Q: What does DFT (r2SCAN) give for Sr3GeO4 [Pa-3, no. 205]?
A: The atomic volume is 16.4 A^3/atom.

Task: estimate the r2SCAN+U result for NiZnSrO3 [P4/mmm, no. 123].
Answer: atomic volume 13.7 A^3/atom

Q: What does DFT (r2SCAN) give for TaOsMg2K4O6F6 [P4/mmm, no. 123]?
A: The atomic volume is 12.5 A^3/atom.

Q: What does DFT (r2SCAN) give for IrMn6Ge [Fm-3m, no. 225]?
A: The atomic volume is 14.2 A^3/atom.